DFT results

gaseous Co(Me-amd)3, Me-amd: N,N'-dimethylacetamidinato
functional: PBE0-D3(BJ)
shortest Co-N bond in the coordination sphere of the central atom: 1.928 Å
longest center-to-ligand Co-N distance: 1.933 Å
central Co atomic charge from intrinsic atomic orbitals: 1.17 e
Q_Bader of the central Co: 1.33 e

gaseous Co(tmeda)⁻, triplet, in loosely held pieces, anion of: (tetramethylethylenediamine)cobalt
functional: ωB97X-D3(BJ)
minimum interatomic separation between Co and N: 4.631 Å